According to DFT-PBEsol, In at the Mg position (In_Mg) in MgCuP (P6₃/mmc) (1/24 substitution) has an electronic density of states near the Fermi level (within about 0.4 eV) of 0.131 states/eV per atom.

At the DFT-HSE06 level, a (110)-oriented VRh₂Ga surface (P4/mmm) (film 3.9 angstroms in thickness) (remark: doubtful: it includes the strain energy of another functional's geometry) shows a γ_surf of 2.20 J m⁻².

At the HSE12s level, Mn substituting for Fe in FeNi2W (P4/mmm) (12.5% Mn) shows an electronic density of states near the Fermi level (within about 0.4 eV) of 0.530 states/eV per atom.

According to DFT-r2SCAN, Zr at the Y position (Zr_Y) (next to 2 C and 1 N) in Y₈C₃NSe₄ (R-3m) (12.5% Zr-doped) has an electronic density of states near the Fermi level (within about 0.4 eV) of 0.252 states/eV per atom.

According to DFT-r2SCAN, the (001) surface of CrIr2 (Cmcm) (4.2 Å film) has a work function of 5.14 eV.

According to DFT-r2SCAN, a neutral N vacancy (site 7 of 7) in YSc5InN7 (Cm) (28-atom cell, from the pure elements) has an energy of formation of 4.18 eV.

At the DFT-PBEsol level, CaTiF₆ (R-3) shows a cell parameter a of 5.780 Å and a unit cell dimension c of 14.27 Å.

According to DFT-PBEsol, BaCoGe (P4/nmm) has an electronic density of states near the Fermi level (within about 0.2 eV) of 0.762 states/eV per atom, a spin polarization near EF of -12.07 %, a G_VRH of 15.17 GPa, a Hill Young's modulus EH of 37.95 GPa, a C11 of 83.24 GPa and a C12 of 15.28 GPa.

According to DFT-r2SCAN, a neutral S vacancy (site 1 of 2) in Zn7S2Te5 (R3m) (42-atom cell) has a mean radial shift ⟨Δr⟩ of the defect's first neighbours (negative if inward) of 0.118 Å and a largest displacement of a host atom of 0.809 Å.

According to DFT-PBEsol, the (100) surface of BiAlO3 (Pnma) (5.4 Å film) has an E_vac − E_CBM of 2.29 eV.

According to DFT-PBEsol, the (11-20) surface of wurtzite CdO (P63mc) (3.6 Å film) has a mean nearest-neighbour distance of 2.097 Å, a slab thickness d between the centres of the outermost atoms of 1.875 Å and a minimum nearest-neighbour distance of 2.097 Å.

According to HISS, the (010) surface of NbVO5 (P21/m) (9.2 Å film) has an E_vac − E_CBM of 4.47 eV.

According to OFR2, a neutral W interstitial in NbW3S6Se2 (P-6m2) (36-atom cell, from the pure elements) (remark: doubtful: it includes the strain energy of another functional's geometry) has an energy of formation of 1.95 eV.

At the PET-OMat-S (machine-learned potential) level, a (11-20)-oriented Sc₂SbTe surface (R3m) (film 6.0 angstroms in thickness) shows a γ_surf of 0.74 J m⁻².

At the DFT-r2SCAN level, I substituting for Te in Pb3S2Te (P-1) (1 in 4) shows a theoretical max. energy gap near EF of 0.787 eV and a theoretical E_gap (HOMO-LUMO) of 0.000 eV.

According to WC, Heusler TiCu₂Al has an electronic density of states near the Fermi level (within about 0.4 eV) of 0.448 states/eV per atom.

According to PET-OMat-S (machine-learned potential), a neutral S vacancy (V_S) (site 5 of 5) in W₂Sn₂S₇Se (Cm) (relative to the pure elements, supercell of 36 atoms) has an energy of formation of 1.37 eV.

At the DFT-PBEsol level, Y₂Pt₄Ge₃Si (P-4m2) shows an electronic density of states near the Fermi level (within about 0.4 eV) of 0.478 states/eV per atom.

At the MS-B86bl level, the (100) surface of SrS3 (Aea2) (6.7 Å film) shows a theoretical lowest direct bandgap of 1.711 eV.

At the HSE12s level, AlNbO₄ (C2/c) shows a theoretical max. energy gap near EF of 4.504 eV and a theoretical E_gap (HOMO-LUMO) of 4.504 eV.

At the HSE12s level, the (11-20) surface of KCdBiCl6 (P312) (6.9 Å film) shows an E_vac − E_CBM of 3.44 eV.

According to DFT (LDA), Mo substituting for Nb (site 1 of 2) in Nb3S4 (P-3m1) (1 in 12) has an electronic density of states near the Fermi level (within about 0.4 eV) of 0.349 states/eV per atom.

At the DFT-r2SCAN level, Pb at the In position (Pb_In) (site 2 of 2) in Mg₁₂RhIn₃ (P4/mmm) (1/6 substitution) shows a substitution energy of 0.04 eV.

At the rSCAN level, Si at the As position (Si_As) in Ca₅As₃ (P6₃/mcm) (16.7% Si-doped) shows an electronic density of states near the Fermi level (within about 0.4 eV) of 0.229 states/eV per atom.

At the DFT-r2SCAN level, P substituting for O (site 6 of 8) in Al2TaNbO8 (Cm) (12.5% P) shows a net magnetic moment of the simulation cell (spin only) of 1 μB and a maximum atom-resolved spin moment of 0.373 μB.

At the DFT-r2SCAN level, Co3C2Se2O10 (C2/m) shows a maximum atom-resolved spin moment of 2.650 μB.

At the rev-vdW-DF2 level, a (100)-oriented LaZnAs₂ surface (P4/nmm) (film 8.1 angstroms in thickness) (remark: doubtful: it includes the strain energy of another functional's geometry) shows a γ_surf of 0.68 J m⁻².

According to MACE-MPA-0 (machine-learned potential), a (110)-oriented Co₃Pt₄Cu surface (P4/mmm) (film 9.5 angstroms in thickness) has a γ_surf of 1.99 J m⁻².

According to DFT-r2SCAN, a neutral Tl vacancy in Rb2NaTlF6 (Fm-3m) (40-atom cell) (remark: doubtful: the cell's symmetry or starting geometry may have kept it from a lower structure) has a net magnetic moment of the simulation cell (spin only) of 3 μB and a maximum atom-resolved spin moment of 0.462 μB.

According to r²SCAN+D3(BJ), a two-dimensional structure of CaS₂C₂O₆F₆ (R-3) (1-layer-thick film) has a me* of 0.68 mₑ.

According to DFT-r2SCAN, Mo at the Ta position (Mo_Ta) in half-Heusler TaCoSn (1/8 substitution) has a substitution energy of 1.60 eV.

According to SevenNet-0 (machine-learned potential), a (100)-oriented BaAs₃ surface (P2₁/c) (film 12.9 angstroms in thickness) has a γ_surf of 0.22 J m⁻².